Computed values

HSE06 gives the V_Se^{0} defect in tetragonal CdZn2SSe2 in I-4m2 (supercell size: 30 atoms, reference: pure elements) (remark: doubtful: it includes the strain energy of another functional's geometry) a formation energy of 2.7 eV. r²SCAN predicts that the V_Pt^{0} defect (site 2 of 2) in trigonal TiPt3Se8 in P-3m1 (supercell size: 36 atoms, reference: pure elements) (remark: doubtful: it includes the strain energy of another functional's geometry) has a formation energy of 3.4 eV. r2SCAN+SOC gives the V_N^{0} defect (next to 6 Mo) in monoclinic Ti2Mo6CN3 in C2 (supercell size: 36 atoms, reference: pure elements) (remark: doubtful: it includes the strain energy of another functional's geometry) a formation energy of 1.7 eV. PBEsol gives the V_Mn^{0} defect in tetragonal YMnPt6 in P4/mmm (supercell size: 32 atoms, reference: pure elements) a formation energy of 2.1 eV. PBEsol gives a neutral Cu vacancy in ScPd4CuGa2 in P4/mmm (32-atom cell, from the pure elements) a formation energy of 0.7 eV. PBEsol predicts that the V_Ni^{0} defect (next to 4 Cu and 8 Ni) in monoclinic Ni3Cu in C2/m (supercell of 36 atoms, under copper-rich conditions) has a formation energy of 1.5 eV. LDA gives the Ge_Si^{0} defect (site 1 of 2) in monoclinic Sn3Ge3Si in Cm (supercell size: 42 atoms, reference: pure elements) (remark: doubtful: it includes the strain energy of another functional's geometry) a formation energy of -0.2 eV. LDA predicts that the V_Mo^{0} defect in tetragonal MoCr4 in I4/m (supercell of 25 atoms, under molybdenum-rich conditions) (remark: doubtful: it includes the strain energy of another functional's geometry) has a formation energy of 3.5 eV. MACE-MPA-0 (machine-learned potential) gives the V_La^{0} defect (14-fold site) in tetragonal La5Pd2Au in I4/mcm (supercell size: 32 atoms, reference: pure elements) a formation energy of 0.5 eV. HSE06 gives a neutral P-on-Pt antisite in BaPt2P2 in I4/mmm (25-atom cell, from the pure elements) (remark: doubtful: it includes the strain energy of another functional's geometry) a formation energy of 0.6 eV. r2SCAN+SOC predicts that the Cu_Al^{0} defect in Heusler HfCu2Al in Fm-3m (supercell size: 32 atoms, reference: pure elements) (remark: doubtful: it includes the strain energy of another functional's geometry) has a formation energy of 0.8 eV. rVV10 gives the Te_Pt^{0} defect (next to 2 S and 4 Te) in triclinic Pt4S2Se3Te3 in P1 (supercell size: 24 atoms, reference: pure elements) a formation energy of 1.7 eV. r²SCAN gives the As_Al^{0} defect (site 7 of 7) in rhombohedral Al7P4As2Sb in R3m (supercell size: 56 atoms, reference: pure elements) a formation energy of 2.8 eV. MACE-MPA-0 (machine-learned potential) gives the V_In^{0} defect (site 4 of 6) in monoclinic In6GaAlN8 in Cm (supercell size: 32 atoms, reference: pure elements) a formation energy of 4.9 eV. vdW-DF gives the Sc_Y^{0} defect in orthorhombic LaYSc2O6 in Pmn21 (supercell size: 40 atoms, reference: pure elements) (remark: doubtful: it includes the strain energy of another functional's geometry) a formation energy of 0.5 eV. HSE06 predicts that a neutral W vacancy in W2TiMoTe8 in P1 (24-atom cell, from the pure elements) (remark: doubtful: it includes the strain energy of another functional's geometry) has a formation energy of 3.0 eV.